Computed values

formula  symmetry  case  functional  MLIP-BTE mean free path Λ50 at 50% thermal conductivity accumulation at 300 K [nm]
orthorhombic K4ZnBeO4  I222  temperature: 300  Boltzmann equation in PET-MAD (on a structure that the potential relaxed and DFT didn't)  5.1
rhombohedral Bi2SnTe4  R-3m  temperature: 300  Boltzmann equation in PET-MAD (on a structure that the potential relaxed and DFT didn't)  15.1
monoclinic SrHgS2  C2/m  temperature: 300  Boltzmann equation in PET-MAD (on a structure that the potential relaxed and DFT didn't)  23.8
orthorhombic K4ZnO2S  Cmmm  temperature: 300  Boltzmann equation in PET-MAD (on a structure that the potential relaxed and DFT didn't)  5.9
chalcopyrite CuAlTe2  -  temperature: 300  Boltzmann equation in PET-MAD (on a structure that the potential relaxed and DFT didn't)  207.3
tetragonal AcCdPO  P4/nmm  temperature: 300  Boltzmann equation in PET-OMat (on a structure that the potential relaxed and DFT didn't)  21.8
hexagonal BaGaBO4  P-6  temperature: 300  Boltzmann equation in PET-OMat (on a structure that the potential relaxed and DFT didn't)  18.1
1T-HfS2  -  temperature: 300  Boltzmann equation in PET-MAD (on a structure that the potential relaxed and DFT didn't)  78.4
KTi2Ni3Bi3  Imm2  temperature: 300  Boltzmann equation in PET-OMat (on a structure that the potential relaxed and DFT didn't)  20.1
orthorhombic LuScS3  Pmmn  temperature: 300  Boltzmann equation in PET-MAD (on a structure that the potential relaxed and DFT didn't)  36.9
LiCaN  Pnma  temperature: 300  Boltzmann equation in PET-MAD (on a structure that the potential relaxed and DFT didn't)  22.6
K2ZnO2  I4/mmm  temperature: 300  Boltzmann equation in PET-MAD (on a structure that the potential relaxed and DFT didn't)  6.8